Crystal	Symmetry	Theory	Remark	Harmonic mean of the directional hole effective masses [m₀]
elpasolite LaLiCs2Cl6	Fm-3m	vdW-DF-cx	doubtful	1.816